Calculated properties

Hf₂In₄Ga (space group P4/mbm) by OFR2 (remark: doubtful: it includes the strain energy of another functional's geometry) => formation energy -0.27 eV per atom
La₄SnPbO₁₀ (space group P2/m) by r2SCAN+D3(BJ) (remark: doubtful: it includes the strain energy of another functional's geometry) => formation energy -2.97 eV per atom
Mn₃Ge₂ (space group R3̄m) by PET-OMat-S (machine-learned potential) => formation energy -0.14 eV per atom
Ti₅NbIr₆ (space group Immm) by DFT-PBEsol => formation energy -0.84 eV per atom
Sr2Ag2Ga (space group C2/c) by DFT-PBEsol => formation energy -0.32 eV per atom
FeCo₅Ga₄ (space group P4/mmm) by DFT-HSE06 (remark: doubtful: it includes the strain energy of another functional's geometry) => formation energy -0.20 eV per atom
SnSe (space group P21/m) by DFT-PBEsol (remark: doubtful: it includes the strain energy of another functional's geometry) => formation energy -0.43 eV per atom; vs observed: SnSe (Pnma): formation enthalpy = -88.6 kJ/mol, or -0.459 eV/atom
BaCaTe₄ (space group P4/nbm) by MS0 => formation energy -1.25 eV per atom